First-principles data

ordered VSi0.5Ge1.5 [Amm2]
functional: RPBE
heat of formation: -0.11 eV per atom

Zn4CdMg3O8 [Pm]
functional: r2SCAN
remark: doubtful: it includes the strain energy of another functional's geometry
heat of formation: -2.05 eV per atom

LaSc2BO6 [R32]
functional: MACE-MPA-0 (machine-learned potential)
heat of formation: -3.14 eV per atom

Ga3Al2As4Bi [R3m]
functional: LDA
heat of formation: -0.25 eV per atom

Ni2CoMn [Pmmm]
functional: PBEsol
heat of formation: 0.00 eV per atom

Al2InN3 [P-3m1]
functional: PET-OMat-S (machine-learned potential)
heat of formation: -0.62 eV per atom

SnCoNi2 [F-43m]
functional: PBE
remark: not the ground state
heat of formation: -0.02 eV per atom

TaSi3C4 [P3m1]
functional: PET-OMat-S (machine-learned potential)
heat of formation: -0.07 eV per atom

ordered Zr0.75Ti0.25Se2 [Pmm2]
functional: PBEsol
remark: doubtful: it includes the strain energy of another functional's geometry
heat of formation: -1.01 eV per atom

Ta3HfSi8 [Amm2]
functional: PBEsol
remark: doubtful: it includes the strain energy of another functional's geometry
heat of formation: -0.42 eV per atom

Ni2MnCl6, 2D form
functional: vdW-DF2
heat of formation: -1.12 eV per atom

Hf2S2SeTe [Pm]
functional: PET-OMat-S (machine-learned potential)
remark: doubtful: it includes the strain energy of another functional's geometry
heat of formation: -1.12 eV per atom

LiAgO [P63/mmc]
functional: PBE
heat of formation: -0.78 eV per atom

ordered W0.25Mo0.75Te2 [Pmm2]
functional: LDA
remark: doubtful: it includes the strain energy of another functional's geometry
heat of formation: -0.24 eV per atom

ordered Sn0.25Ge0.75Te [C2/m]
functional: AM05
heat of formation: -0.13 eV per atom

ordered In0.5Al0.5Bi [P3m1]
functional: PBE
heat of formation: 0.06 eV per atom

double perovskite TaInSr2O6
functional: MACE-MPA-0 (machine-learned potential)
heat of formation: -2.85 eV per atom

AlTa6SiC4 [P-6m2]
functional: PBEsol
heat of formation: -0.62 eV per atom

SrCa6Cd [P4/mmm]
functional: LDA
heat of formation: -0.06 eV per atom

GeBiSbSe4 [I-4m2]
functional: PBEsol+SOC
remark: doubtful: it includes the strain energy of another functional's geometry
heat of formation: -0.18 eV per atom

ordered Cd0.8Hg0.2S [Cm]
functional: SCAN
remark: doubtful: it includes the strain energy of another functional's geometry
heat of formation: -0.65 eV per atom

Hf3Sr2BaO9 [P-3m1]
functional: PBE
remark: doubtful
heat of formation: -3.30 eV per atom

AlSnCu [Fmmm]
functional: LDA
heat of formation: 0.05 eV per atom

ordered Zr0.25Ti0.75Si [Pmm2]
functional: r2SCAN
remark: doubtful: it includes the strain energy of another functional's geometry
heat of formation: -0.51 eV per atom